Simulation summary

1. Co2Ge2La2N (C2/m, #12), (0 1 0) slab, 7.9 Å thin film: HSE06 hybrid DFT calculated E_gap 0.00 eV
2. CoCuRu2 (P-6m2, #187): DFT-LDA calculated E_gap 0.00 eV
3. HfO4Sn, (001) thin film, ~10 Å thick, indexed on the ordered crystal's axes, outermost O replaced by S: GAM calculated E_gap 1.21 eV
4. AlAsIn4Sb4 (Imm2, #44), (1 0 0) slab, 9.0 Å thin film: HISS calculated E_gap 1.47 eV
5. AuBa2 (I4/mcm, #140): HSEsol calculated E_gap 0.00 eV
6. Heusler InPt2Sc: HSE06 hybrid DFT calculated E_gap 0.00 eV
7. Ir3La8 (R-3, #148), (0001) slab, 8.1 Å thin film: mTASK calculated E_gap 0.00 eV
8. Pd6AuSb2 (C2/m), (010) surface, 4.1 Å film: DFT (PBEsol) calculated E_gap 0.00 eV
9. BaGa2LaPd2, (11-20) thin film, thickness t ≈ 9 Å: WC calculated E_gap 0.00 eV
10. InNi2PdSb (P3m1, #156), (11-20) slab, 4.2 Å thin film: PBEsol+DMFT calculated E_gap 0.00 eV
11. Co2ZnSi (Fm-3m), (110) surface, 7.9 Å film: DFT (PBEsol) calculated E_gap 0.00 eV
12. Br2ORb4 (I4/mmm, #139): optPBE-vdW calculated E_gap 0.39 eV